DFT results

SmSb2O4Br (P4/mmm) / HISS / net magnetization 0.62 μ_B/atom
FeB-type MnB (Pnma), under biaxial strain of -1% in the (100) plane / DFT-HSE06 / net magnetization 1.53 μ_B/atom; vs observed: unstrained MnB (Pnma): saturation moment per atom 0.96 μB (0 K)